Simulation summary

Within DFT (r2SCAN), a Zn atom (bonded to 5 O; 4.00 Å from the defect) at interstitial H (charge -1; as a hydroxyl; nearest metals Zn at 2.6 Å, Zn at 2.7 Å, In at 2.7 Å, Ga at 3.1 Å and Ga at 3.3 Å) in InGaZnO4 (amorphous) (remark: not checked against measurements; a learned potential made the glass; metals trap two of the electrons, and in HSE06 such forms are almost never as stable as charge +1; includes a lasting rearrangement of the glass; without the cell's charged background, about 0.2 eV higher per unit of positive charge; with the core hole its sign may differ) is found to have an initial-state ΔBE(Zn 1s) vs. the Zn mean in the defect-free film of 0.01 eV and an initial-state Zn 1s core-level binding energy shift relative to the same atom in the defect-free structure of 0.04 eV.

A Zn atom (bonded to 4 O; 3.71 Å from the defect) at an O vacancy holding one H (charge +1; as H on metal; the missing O was bonded to 1 Ga and 2 Zn; nearest metals Zn at 1.7 Å, Zn at 1.8 Å, Ga at 2.6 Å, Zn at 3.1 Å and Ga at 3.2 Å) in non-crystalline In–Ga–Zn oxide with [In]:[Ga]:[Zn] = 1:1:2 was studied in DFT (r2SCAN) (remark: not checked against measurements; a learned potential made the glass; without the cell's charged background, about 0.2 eV higher per unit of positive charge; with the core hole its sign may differ), where its initial-state ΔBE(Zn 1s) vs. the Zn mean in the defect-free film equals 0.25 eV and its initial-state Zn 1s core-level binding energy shift relative to the same atom in the defect-free structure equals 0.02 eV.

Within DFT (r2SCAN), a Zn atom (bonded to 5 O; 3.70 Å from the defect) at an O vacancy holding one H (charge -1; as H on metal; the missing O was bonded to 1 In and 3 Zn; nearest metals Zn at 1.5 Å, Zn at 1.7 Å, Zn at 1.8 Å, Zn at 2.6 Å and Zn at 2.9 Å) in non-crystalline In-Zn oxide of metal composition In:Zn = 1:3 (remark: not checked against measurements; a learned potential made the glass; metals trap two of the electrons, and in HSE06 such forms are almost never as stable as charge +1; without the cell's charged background, about 0.2 eV higher per unit of positive charge; with the core hole its sign may differ) is found to have an initial-state ΔBE(Zn 1s) vs. the Zn mean in the defect-free film of -0.26 eV and an initial-state Zn 1s core-level binding energy shift relative to the same atom in the defect-free structure of 0.04 eV.

A Zn atom (bonded to 4 O; 3.29 Å from the defect) at an O vacancy holding one H (charge -1; as H on metal; the missing O was bonded to 1 In, 1 Ga and 2 Zn; nearest metals Zn at 1.6 Å, In at 1.6 Å, Zn at 2.1 Å, Zn at 2.4 Å and Ga at 2.9 Å) in non-crystalline In–Ga–Zn oxide with [In]:[Ga]:[Zn] = 1:1:4 was studied in DFT (r2SCAN) (remark: not checked against measurements; a learned potential made the glass; it may ionize in a larger cell; metals trap two of the electrons, and in HSE06 such forms are almost never as stable as charge +1; without the cell's charged background, about 0.2 eV higher per unit of positive charge; with the core hole its sign may differ), where its initial-state ΔBE(Zn 1s) vs. the Zn mean in the defect-free film equals -0.36 eV and its initial-state Zn 1s core-level binding energy shift relative to the same atom in the defect-free structure equals -0.04 eV.

Within DFT (r2SCAN), a Zn atom (bonded to 4 O; 3.82 Å from the defect) at an O vacancy holding one H (charge +1; as H on metal; the missing O was bonded to 2 In, 1 Ga and 1 Zn; nearest metals In at 2.0 Å, In at 2.2 Å, Ga at 2.3 Å, Zn at 2.9 Å and Ga at 3.3 Å) in amorphous In-Ga-Zn oxide (In:Ga:Zn = 3:1:2) (remark: not checked against measurements; a learned potential made the glass; without the cell's charged background, about 0.2 eV higher per unit of positive charge; with the core hole its sign may differ) is found to have an initial-state ΔBE(Zn 1s) vs. the Zn mean in the defect-free film of -0.18 eV and an initial-state Zn 1s core-level binding energy shift relative to the same atom in the defect-free structure of 0.26 eV.

Within DFT (r2SCAN), a Zn atom (bonded to 3 O; to 4 O without the defect; 1.64 Å from the defect) at an O vacancy (charge 0; the missing O was bonded to 1 In, 1 Ga and 1 Zn; nearest metals Ga at 1.6 Å, Zn at 1.6 Å, In at 2.0 Å, In at 3.5 Å and Ga at 3.6 Å) in non-crystalline In–Ga–Zn oxide with [In]:[Ga]:[Zn] = 2:1:2 (remark: not checked against measurements; a learned potential made the glass; with the core hole its sign may differ) is found to have an initial-state ΔBE(Zn 1s) vs. the Zn mean in the defect-free film of 0.77 eV and an initial-state Zn 1s core-level binding energy shift relative to the same atom in the defect-free structure of 1.10 eV.

Within DFT (r2SCAN), a Zn atom (bonded to 4 O; to 5 O without the defect; 3.95 Å from the defect) at interstitial H (charge -1; as a hydroxyl; nearest metals Ga at 2.4 Å, Zn at 2.4 Å, Zn at 2.7 Å, Zn at 3.1 Å and Zn at 3.2 Å) in non-crystalline Ga-Zn oxide of metal composition Ga:Zn = 1:1 (remark: not checked against measurements; a learned potential made the glass; metals trap two of the electrons, and in HSE06 such forms are almost never as stable as charge +1; includes a lasting rearrangement of the glass; without the cell's charged background, about 0.2 eV higher per unit of positive charge; with the core hole its sign may differ) is found to have an initial-state ΔBE(Zn 1s) vs. the Zn mean in the defect-free film of -0.06 eV and an initial-state Zn 1s core-level binding energy shift relative to the same atom in the defect-free structure of -0.01 eV.